compound  space group  theory  result
orthorhombic RhLa2N3  #71  r2SCAN+rVV10  atomic volume 15.3 Å3/atom
silver subfluoride (Ag2F)  #164  DFT (PBEsol)  λep⟨(ħω)²⟩ 91 meV²; logarithmic average phonon frequency ω_log 13.6 meV
orthorhombic PtLa  #63  linear response in r2SCAN  λ 0.45
ZrSnSe4  P2/m  r2SCAN+rVV10  atomic volume 26.1 Å3/atom
cubic WAgO3  #221  DFT (r2SCAN)  net magnetic moment μ 0.00 Bohr magnetons per atom
Dy3Hg2ZnSn2  Cmcm  DFT (r2SCAN)  atomic volume 24.1 Å3/atom
CaCdI4  P2/m  r2SCAN+rVV10  D_calc 4.81 g/cm^3; energy relative to competing phases 12 meV atom⁻¹; E_coh per atom 2.83 eV/atom
LaGaO3  I4/mcm  DFT (r2SCAN)  formation energy from the elements -2.96 eV/atom
hexagonal CaOHCl  #186  r2SCAN+rVV10  D_calc 2.46 g/cm^3; energy relative to competing phases -65 meV atom⁻¹; E_coh per atom 4.58 eV/atom
SrOsSi3  I4mm  PBEsol, at 300 K with vibrations  vibrationally corrected PBEsol equilibrium volume at 300 K 18.26 Å3/atom
orthorhombic AlBe2Cu2Y  #65  DFT (PBEsol)  formation energy from the elements -0.28 eV/atom
tetragonal Pt2BaGe2  #129  r2SCAN, for the best-conducting or the mean polarisation  Epl of the lowest plasmon mode (best-conducting or average polarization) 12.62 eV
hexagonal Zn2Na2AsP  #187  DFT (r2SCAN)  D_calc 3.76 g/cm^3; energy relative to competing phases 8 meV atom⁻¹; E_coh per atom 2.43 eV/atom
ThCo2B6  Immm  DFT (r2SCAN)  G-modulus 163.8 GPa; E 401 GPa
hexagonal NbNaO2  #194  DFT (r2SCAN)  static εr 10.7
orthorhombic SnBa3NaSb  #31  r2SCAN+rVV10  atomic volume 39.6 Å3/atom
orthorhombic CaBa2Cl6  #71  DFT (r2SCAN)  high-frequency dielectric constant 2.86
cubic InNbFe2  #225  r2SCAN+rVV10  highest magnetic moment on any atom 2.48 μ_B; magnetisation μ0M 0.00 T; spin polarization ratio at the Fermi energy (absolute value) 0.0 %; FM stabilisation energy against the most favourable competing order -170 meV per magnetic atom
orthorhombic TiO3H2  #35  the learned potential PET-MAD, at its own relaxed structure and not DFT's  volume of the structure optimised with an ML potential alone 10.69 Å3/atom; formation energy after relaxation with a machine-learned potential only -2.059 eV/atom; MLIP hull distance at the MLIP-optimized geometry 134 meV atom⁻¹
orthorhombic AcGeBi  #63  r2SCAN+rVV10  computed Eg 0.00 eV
orthorhombic AuNa2  #62  r2SCAN, from the optical spectrum  Drude plasma frequency 4.09 eV
Zr5Ga3  P63/mcm  DFT (r2SCAN)  transport spin polarization (negative if minority spins dominate) -2 %; smallest principal plasma frequency 1.81 eV; largest principal plasma frequency 2.69 eV; resistivity × mean free path (ρλ) 28.6 10⁻¹⁶ Ω m²; ρλ along the best axis 20.1 10⁻¹⁶ Ω m²; resistivity scaling figure of merit ρ0 × λ (worst axis) 36.2 10⁻¹⁶ Ω m²
cubic RhTlCs2F6  #225  DFT (r2SCAN)  D_calc 5.81 g/cm^3; energy relative to competing phases -41 meV atom⁻¹; E_coh per atom 3.83 eV/atom
orthorhombic Rb2H2TeSe  #26  r2SCAN+rVV10  atomic volume 27.0 Å3/atom
NaLiBeF4  R-3  DFT (r2SCAN)  D_calc 2.35 g/cm^3; energy relative to competing phases 25 meV atom⁻¹; E_coh per atom 4.69 eV/atom
HgCrO4  Cmcm  hybrid DFT (HSE06)  computed minimum direct band gap 2.70 eV
ThPt  Cmcm  DFT (PBEsol)  net magnetic moment μ 0.00 Bohr magnetons per atom
orthorhombic BiPdBa  #62  r2SCAN+rVV10  D_calc 8.89 g/cm^3; energy relative to competing phases 28 meV atom⁻¹; E_coh per atom 3.89 eV/atom; density of states at the Fermi level 0.78 per eV per atom
Sn2SeS  Pmn21  r2SCAN+rVV10 with independent particles and HSE06's gap  IPA optical dielectric constant 13.51; variation of the optical absorption onset with polarisation 0.22 eV; theoretical maximum solar cell efficiency for a film 500 nm thick 20.5 %; α(589 nm) 20.32 per μm
MgTiO(PO4)F  P212121  DFT (PBEsol)  high-frequency dielectric constant 3.91; min ω_opt(Γ) 95 cm⁻¹; frequency of the highest optical mode at the Γ point (LO–TO splitting included) 1089 cm⁻¹; Δn(0) 1.80; lowest IR-active phonon frequency 119 cm⁻¹
SiS4  I41/amd  r2SCAN+rVV10  atomic volume 25.5 Å3/atom
orthorhombic YIO4  #63  r2SCAN+rVV10  formation energy from the elements -1.93 eV/atom